Sc4BiTe2Se in #10, Se-site S, 1 in 4
functional: PET-OMat-S (machine-learned potential)
substitutional energy: -0.49 eV